When TeBr2 (P1) (scheme: MBD, parts: chains) is calculated with the tool for HSE06 with many-body dispersion, the inter-chain binding energy per unit length from dispersion-uncorrected HSE06 is 1 meV/Å.